Simulation summary

amorphous WO3 with 4.1 OH/nm² (model of the native oxide on W), reaction MoOF4 → MoOF3* + F*, supercell area of 1.46 nm² / optB88-vdW//r2SCAN+rVV10 (remark: not checked against measurements; one patch of a glass that a learned potential made; other bonds change too) / final-state energy with products adsorbed, relative to reactants at infinite separation -0.81 eV
c-C5* → CCCCC* step on the Ru (0001) facet, ring-C5: a ring of bare carbon atoms / r2SCAN+rVV10//rev-vdW-DF2 (remark: not checked against measurements) / energy change of the surface reaction, each species adsorbed on its own -1.63 eV
TiN (100), bare, reaction Si2Cl6 → SiCl3* + SiCl3*, supercell area of 1.16 nm² / rev-vdW-DF2//r2SCAN+rVV10 (remark: not checked against measurements) / energy change from isolated reactants to adsorbed products, surface annealed -2.89 eV
amorphous SiO2 with 4.1 OH per nm², reaction [C8H11O2Si]* + Ru(tmm)(CO)3 → [C8H11O2Si]Ru(tmm)(CO)2* + CO (Ru(tmm)(CO)3 = tricarbonyl(trimethylenemethane)ruthenium) at a full inhibitor layer of trimethoxy(phenyl)silane (bound by SiPh(OMe)3 + H* → SiC8H11O2* + CH4O; 2.1 per nm²), less one molecule per cell,, 1.45 nm² cell / optB88-vdW//r2SCAN+rVV10 (remark: not checked against measurements; one patch of a glass that a learned potential made; the reference layer relaxed to a lower form; the slab has a lower form) / final-state energy with products adsorbed, relative to reactants at infinite separation 1.18 eV
the reaction cyclo[CCHCHCHCHCH]* + O* → cyclo[CCCHCHCHCH]* + OH* on Ir(111) / optB88-vdW//rev-vdW-DF2 (remark: not checked against measurements) / energy change of the surface reaction, each species adsorbed on its own 0.35 eV
reaction Mo(cyclo[CCHCHCHCHCH])(C6H6)* → Mo(C6H6)* + cyclo[CCHCHCHCHCH]* on Si-terminated tetragonal MoSi2(112) / RPBE//rev-vdW-DF2 (remark: this method puts whole depositions too far uphill) / energy change of the surface reaction, each species adsorbed on its own -1.75 eV
amorphous Si3N4 with surface densities of 4.3 NH2 and 4.3 NH per nm², reaction [C5H7O2]* + RuO4 → [C5H7O2]O2RuO2* at a full inhibitor layer of acetylacetone (enol) (bound by Hacac + NH2* → C5H7O2* + NH3; 3.4 per nm²), less one molecule per cell,, supercell area of 1.16 nm² / rev-vdW-DF2//r2SCAN+rVV10 (remark: not checked against measurements; its edge-sharing tetrahedra may be unusually reactive; one patch of a glass that a learned potential made; the slab has a lower form) / final-state energy with products adsorbed, relative to reactants at infinite separation -1.42 eV
reaction Ru(acac)2(CO)2* → Ru(acac)2(CO)* + CO* on Al-terminated RuAl(100), acac: acetylacetonate / rev-vdW-DF2 (remark: this method puts whole depositions too far uphill) / energy change of the surface reaction, each species adsorbed on its own -0.99 eV
the reaction AlH2Cl* → AlH2* + Cl* on Al/Co-terminated CoAl(110) / optB88-vdW//rev-vdW-DF2 (remark: this method puts whole depositions too far uphill) / energy change of the surface reaction, each species adsorbed on its own 0.49 eV
the reaction CHNH2* → CHNH* + H* on Si-terminated NiSi2(111) / optB88-vdW//rev-vdW-DF2 (remark: not checked against measurements) / energy change of the surface reaction, each species adsorbed on its own -0.09 eV
IrH(PF3)(ads) → Ir(PF3)(ads) + H(ads) on Si-terminated IrSi(011) (axes b < a < c) / r2SCAN+rVV10//rev-vdW-DF2 (remark: this method puts whole depositions too far uphill) / energy change of the surface reaction, each species adsorbed on its own 0.37 eV
decomposition of surface-bound MoI2 to surface-bound MoI and I on Mo(110) with 6.2 coadsorbed O atoms per nm², A = 1.12 nm² / rev-vdW-DF2 (remark: this method puts whole depositions too far uphill; the layer rearranges into a higher form than its reference, and a lower one may exist) / energy change of the surface reaction, each species adsorbed on its own 0.36 eV